| crystal | case | functional | remark | result |
|---|---|---|---|---|
| OH-terminated α-Al$_2$O$_3$(0001) with 15.3 bridging OH nm⁻² | band of the O-H stretch of hydrogen-bonded OH bonded to two Al (the higher in wavenumber of 2 such; one mode per cell) at the reacting site after the step O-H* + O-HfCl3* → (O)2HfCl2* + HCl (earlier: HfCl4 binds at O-H and loses Cl as HCl), simulation cell of 1.4 nm² | rev-vdW-DF2 | the product may have lower forms | mean bond length ⟨r⟩ of the stretching bonds 0.981 Å |
| aminated m-HfO$_2$(001) carrying 3.8 μ2-NH$_2$ and 3.8 μ2-OH per nm² | band of the O-H stretch of hydrogen-bonded OH bonded to two Hf and Mo (one mode per cell) at the reacting site after the step N-H* + MoO2Cl2 → N-MoO2Cl* + HCl, simulation cell of 1.1 nm² | r2SCAN+rVV10 | the product may have lower forms | mean bond length ⟨r⟩ of the stretching bonds 0.971 Å; longitudinal interatomic force constant (Cartesian IFC) of the bond 44.1 eV/Å²; hydrogen-bonding distance r(H···O) 2.07 Å |
| TiN(111), with a full layer of O in the places of the next N, and H on one O in three | band of the symmetric Ti-O stretch of O bonded to three Ti (mixed with the symmetric Ti-O stretch of OH bonded to three Ti; the higher in wavenumber of 2 such; one mode per cell), 0.9 nm² cell | GGA-PBEsol | an idealized termination | mean bond length ⟨r⟩ of the stretching bonds 1.971 Å |
| β-Si3N4(0001) with 6.0 NH2 and 6.0 NH per nm² | band of the Hf-N stretch of NH2 bonded to Hf (the lower in wavenumber of 2 such; one mode per cell) at the reacting site before the step N-HfCl(NH2)2* + NH3 → N-Hf(NH2)3* + HCl (earlier: HfCl4 binds at N-H and loses Cl as HCl, then NH3 replaces the grafted group's Cl with NH2, releasing HCl (twice)), 1.5 nm² cell | GGA-PBEsol | - | mean bond length ⟨r⟩ of the stretching bonds 2.144 Å |
| Si(100)-2×1 saturated with one OH and one H per dimer (OH groups aligned on one side of the row) | band of the Si-O stretch of O bonded to Hf and Si (mixed with the antisymmetric Hf-O stretch of O bonded to Hf and Si; the lower in wavenumber of 2 such; one mode per cell) at the reacting site after the step O-H* + O-HfCl3* → (O)2HfCl2* + HCl (earlier: HfCl4 binds at O-H and loses Cl as HCl), simulation cell of 1.2 nm² | r2SCAN+rVV10 | the product may have lower forms | mean bond length ⟨r⟩ of the stretching bonds 1.671 Å; longitudinal interatomic force constant (Cartesian IFC) of the bond 20.0 eV/Å²; contribution of the assigned motion to the band 73 % |
| a-SiO$_2$ with 4.1 surface OH sites per nm² | band of the O-H stretch of OH bonded to Si (2 modes per cell) at the reacting site before the step O-H* + SiMe3(OMe) → O-SiMe2(OMe)* + CH4, simulation cell of 1.5 nm² | GGA-PBEsol | one small patch, and a learned potential made the glass | mean bond length ⟨r⟩ of the stretching bonds 0.970 Å |
| bare Mo(110) surface | band of the C-C stretch of CH3 bonded to C (mixed with the rock of CH2 bonded to C and Ru; the higher in wavenumber of 2 such; one mode per cell) at the reacting site after the step Ru(dmbd)(CO)3 → Ru(dmbd)(CO)2* + CO* (dmbd = 2,3-dimethylbutadiene), simulation cell of 1.1 nm² | r2SCAN+rVV10 | the product may have lower forms | mean bond length ⟨r⟩ of the stretching bonds 1.498 Å; longitudinal interatomic force constant (Cartesian IFC) of the bond 20.4 eV/Å²; contribution of the assigned motion to the band 42 % |
| bare Ru(0001) surface | band of the antisymmetric Ru-C stretch of CH bonded to two C and two Ru (mixed with the antisymmetric Ru-C stretch of CH bonded to two C and Ru; one mode per cell) at the reacting site after the step RuCp2 → C10H9Ru* + H* (RuCp2 dissociates at a C-H bond of a ring), simulation cell of 1.0 nm² | r2SCAN+rVV10 | the product may have lower forms | mean bond length ⟨r⟩ of the stretching bonds 2.185 Å; longitudinal interatomic force constant (Cartesian IFC) of the bond 6.2 eV/Å²; contribution of the assigned motion to the band 38 % |
| AlN(10$\bar{1}$0) slab with a single H adsorbed on every top-layer N and a single NH$_2$ on every top-layer Al | band of the Al-N stretch of NH2 bonded to Al and Hf (mixed with the antisymmetric Al-N stretch of NH bonded to three Al; one mode per cell) at the reacting site after the step N-H* + HfCl4 → N-HfCl3* + HCl, simulation cell of 0.9 nm² | r2SCAN+rVV10 | the product may have lower forms | mean bond length ⟨r⟩ of the stretching bonds 1.901 Å |
| bare Ir(111) surface | band of the C-C stretch of CH bonded to two C and Ir (mixed with the bend of CH bonded to two C and Ir; the higher in wavenumber of 2 such; one mode per cell) at the reacting site before the step C5H5* + H* → CpH (earlier: CpH dissociates at a bond to H), simulation cell of 1.0 nm² | GGA-PBEsol | - | mean bond length ⟨r⟩ of the stretching bonds 1.460 Å |
| bare Cu(111) | band of the Mo-Cl stretch of Cl bonded to Mo (one mode per cell) at the reacting site after the step MoO2Cl2 → MoO2Cl* + Cl*, 0.9 nm² cell | r2SCAN+rVV10 | the product may have lower forms | mean bond length ⟨r⟩ of the stretching bonds 2.260 Å; longitudinal interatomic force constant (Cartesian IFC) of the bond 14.8 eV/Å² |
| bare Rh(111) | band of the antisymmetric Ti-Cl stretch of Cl bonded to Rh and Ti (one mode per cell) at the reacting site after the step TiCl3* → TiCl2* + Cl* (earlier: TiCl4 dissociates at its bond to Cl), 1.0 nm² cell | GGA-PBEsol | the product may have lower forms | mean bond length ⟨r⟩ of the stretching bonds 2.311 Å |
| amorphous InGaZnO4 with 6.9 OH per nm² | band of the Ga-O stretch of O bonded to Ga and Mo (mixed with the Mo-O stretch of O bonded to Ga and Mo; one mode per cell) at the reacting site before the step O-MoO2Cl* + H2O → O-MoO2(OH)* + HCl (earlier: MoO2Cl2 binds at O-H and loses Cl as HCl), 1.2 nm² cell | rev-vdW-DF2 | one small patch, and a learned potential made the glass | mean bond length ⟨r⟩ of the stretching bonds 1.846 Å |